{"compound": "α-quartz silica", "space_group": "P3₂21", "system": "S substituting for O, ground-state configuration in each charge state", "method": "HSE06", "remark": "the supercell may bias an open shell's anisotropy; not checked against measurements", "transition level above the valence band top at a hydrostatic volume change of -1.5% (+1/0) [eV]": 1.537, "transition level above the valence band top at a hydrostatic volume change of +1.5% (+1/0) [eV]": 1.482, "transition level above the valence band top at -2% biaxial strain in the (001) plane (+1/0) [eV]": 1.589, "transition level above the valence band top at +2% biaxial strain in the (001) plane (+1/0) [eV]": 1.408, "transition level above the valence band top at -1% strain under uniaxial stress along [100] in the most favourable orientation (+1/0) [eV]": 1.531, "transition level above the valence band top at +1% strain under uniaxial stress along [100] in the most favourable orientation (+1/0) [eV]": 1.484}
{"compound": "monoclinic HfO2", "space_group": "P21/c", "system": "N on O's site next to interstitial H, in its lowest form at each charge", "method": "HSE06", "remark": "not checked against measurements", "transition level above the valence band top at a hydrostatic volume change of -1.5% (+2/0) [eV]": 1.577, "transition level above the valence band top at a hydrostatic volume change of +1.5% (+2/0) [eV]": 1.612, "transition level above the valence band top at -2% biaxial strain in the (001) plane (+2/0) [eV]": 1.701, "transition level above the valence band top at +2% biaxial strain in the (001) plane (+2/0) [eV]": 1.560, "transition level above the valence band top at -1% strain under uniaxial stress along [100] (+2/0) [eV]": 1.610, "transition level above the valence band top at +1% strain under uniaxial stress along [100] (+2/0) [eV]": 1.574}
{"compound": "carbon", "space_group": "Fd3̄m", "system": "complex of O on a lattice site and As on a lattice site, ground-state configuration in each charge state", "method": "HSE06", "remark": "the pair may not be bound", "transition level above the valence band top at a hydrostatic volume change of -1.5% (+2/+1) [eV]": 0.299, "transition level above the valence band top at a hydrostatic volume change of +1.5% (+2/+1) [eV]": 0.381, "transition level above the valence band top at -1% strain under uniaxial stress along [110] in the most favourable orientation (+2/+1) [eV]": 0.059, "transition level above the valence band top at +1% strain under uniaxial stress along [110] in the most favourable orientation (+2/+1) [eV]": 0.256}
{"compound": "alpha-alumina", "space_group": "R3̄c", "system": "Ru substituting for Al, ground-state configuration in each charge state", "method": "HSE06", "remark": "the supercell may bias an open shell's anisotropy; not checked against measurements", "transition level above the valence band top at a hydrostatic volume change of -1.5% (0/-1) [eV]": 4.402, "transition level above the valence band top at a hydrostatic volume change of +1.5% (0/-1) [eV]": 4.326, "transition level above the valence band top at -2% biaxial strain in the (001) plane (0/-1) [eV]": 4.359, "transition level above the valence band top at +2% biaxial strain in the (001) plane (0/-1) [eV]": 4.120, "transition level above the valence band top at -1% strain under uniaxial stress along [100] in the most favourable orientation (0/-1) [eV]": 4.365, "transition level above the valence band top at +1% strain under uniaxial stress along [100] in the most favourable orientation (0/-1) [eV]": 4.323}
{"compound": "beta-silicon nitride", "system": "complex of C substituting for Si and B substituting for Si, ground-state configuration in each charge state", "method": "HSE06", "remark": "the supercell may bias an open shell's anisotropy; its two charges lie on unlike sites or axes; not checked against measurements", "transition level above the valence band top at a hydrostatic volume change of -1.5% (+1/0) [eV]": 0.560, "transition level above the valence band top at a hydrostatic volume change of +1.5% (+1/0) [eV]": 0.620, "transition level above the valence band top at -2% biaxial strain in the (001) plane (+1/0) [eV]": 0.451, "transition level above the valence band top at +2% biaxial strain in the (001) plane (+1/0) [eV]": 0.743, "transition level above the valence band top at -1% strain under uniaxial stress along [100] in the most favourable orientation (+1/0) [eV]": 0.534, "transition level above the valence band top at +1% strain under uniaxial stress along [100] in the most favourable orientation (+1/0) [eV]": 0.600}
{"compound": "IGZO", "space_group": "P2/m", "system": "complex of an O-site vacancy and a Ga-site vacancy, cation-ordered phase, lowest-total-energy configuration at each defect charge", "method": "HSE06", "remark": "the supercell may bias an open shell's anisotropy; not checked against measurements", "transition level above the valence band top at a hydrostatic volume change of -1.5% (0/-1) [eV]": 1.135, "transition level above the valence band top at a hydrostatic volume change of +1.5% (0/-1) [eV]": 1.157, "transition level above the valence band top at -2% biaxial strain in the (001) plane (0/-1) [eV]": 1.277, "transition level above the valence band top at +2% biaxial strain in the (001) plane (0/-1) [eV]": 0.988, "transition level above the valence band top at -1% strain under uniaxial stress along [100] (0/-1) [eV]": 1.168, "transition level above the valence band top at +1% strain under uniaxial stress along [100] (0/-1) [eV]": 1.124}
{"compound": "4H-silicon carbide", "system": "complex of H in an interstitial position and H in an interstitial position, ground-state configuration in each charge state", "method": "HSE06", "remark": "the pair may not be bound; not checked against measurements", "transition level above the valence band top at a hydrostatic volume change of -1.5% (0/-2) [eV]": 2.818, "transition level above the valence band top at a hydrostatic volume change of +1.5% (0/-2) [eV]": 2.792, "transition level above the valence band top at -2% biaxial strain in the (001) plane (0/-2) [eV]": 2.700, "transition level above the valence band top at +2% biaxial strain in the (001) plane (0/-2) [eV]": 2.708, "transition level above the valence band top at -1% strain under uniaxial stress along [100] in the most favourable orientation (0/-2) [eV]": 2.732, "transition level above the valence band top at +1% strain under uniaxial stress along [100] in the most favourable orientation (0/-2) [eV]": 2.767}
{"compound": "diamond cubic silicon", "system": "complex of Sn on a lattice site and N on a lattice site, ground-state configuration in each charge state", "method": "HSE06", "transition level above the valence band top at a hydrostatic volume change of -1.5% (0/-1) [eV]": 0.942, "transition level above the valence band top at a hydrostatic volume change of +1.5% (0/-1) [eV]": 0.968, "transition level above the valence band top at +2% biaxial strain in the (001) plane in the most favourable orientation (0/-1) [eV]": 0.781, "transition level above the valence band top at -1% strain under uniaxial stress along [110] in the most favourable orientation (0/-1) [eV]": 0.851, "transition level above the valence band top at +1% strain under uniaxial stress along [110] in the most favourable orientation (0/-1) [eV]": 0.890}
{"compound": "zinc-blende SiGe", "space_group": "F-43m", "system": "interstitial F next to interstitial O, an ordered alloy, in its lowest form at each charge", "method": "HSE06", "remark": "not checked against measurements", "transition level above the valence band top at a hydrostatic volume change of -1.5% (+1/-1) [eV]": 0.409, "transition level above the valence band top at a hydrostatic volume change of +1.5% (+1/-1) [eV]": 0.472, "transition level above the valence band top at -2% biaxial strain in the (001) plane in the most favourable orientation (+1/-1) [eV]": 0.301, "transition level above the valence band top at +2% biaxial strain in the (001) plane in the most favourable orientation (+1/-1) [eV]": 0.326, "transition level above the valence band top at -1% strain under uniaxial stress along [110] in the most favourable orientation (+1/-1) [eV]": 0.358, "transition level above the valence band top at +1% strain under uniaxial stress along [110] in the most favourable orientation (+1/-1) [eV]": 0.410}
{"compound": "wurtzite GaN", "space_group": "P63mc", "system": "Ca on Ga's site, in its lowest form at each charge", "method": "HSE06", "remark": "not checked against measurements", "transition level above the valence band top at a hydrostatic volume change of -1.5% (0/-1) [eV]": 0.513, "transition level above the valence band top at a hydrostatic volume change of +1.5% (0/-1) [eV]": 0.517, "transition level above the valence band top at -2% biaxial strain in the (001) plane (0/-1) [eV]": 0.465, "transition level above the valence band top at +2% biaxial strain in the (001) plane (0/-1) [eV]": 0.425, "transition level above the valence band top at -1% strain under uniaxial stress along [100] in the most favourable orientation (0/-1) [eV]": 0.473, "transition level above the valence band top at +1% strain under uniaxial stress along [100] in the most favourable orientation (0/-1) [eV]": 0.491}
{"compound": "wurtzite AlN", "space_group": "P63mc", "system": "Zr on Al's site next to interstitial H, in its lowest form at each charge", "method": "HSE06", "remark": "not checked against measurements", "transition level above the valence band top at a hydrostatic volume change of -1.5% (0/-1) [eV]": 5.137, "transition level above the valence band top at a hydrostatic volume change of +1.5% (0/-1) [eV]": 5.064, "transition level above the valence band top at -2% biaxial strain in the (001) plane (0/-1) [eV]": 5.438, "transition level above the valence band top at +2% biaxial strain in the (001) plane (0/-1) [eV]": 4.762, "transition level above the valence band top at -1% strain under uniaxial stress along [100] in the most favourable orientation (0/-1) [eV]": 5.180, "transition level above the valence band top at +1% strain under uniaxial stress along [100] in the most favourable orientation (0/-1) [eV]": 5.042}
{"compound": "monoclinic gallium oxide", "system": "interstitial Ga, ground-state configuration in each charge state", "method": "HSE06", "remark": "not checked against measurements", "transition level above the valence band top at a hydrostatic volume change of -1.5% (+3/+1) [eV]": 3.591, "transition level above the valence band top at a hydrostatic volume change of +1.5% (+3/+1) [eV]": 3.546, "transition level above the valence band top at +2% biaxial strain in the (001) plane (+3/+1) [eV]": 3.400, "transition level above the valence band top at -1% strain under uniaxial stress along [100] (+3/+1) [eV]": 3.584, "transition level above the valence band top at +1% strain under uniaxial stress along [100] (+3/+1) [eV]": 3.551}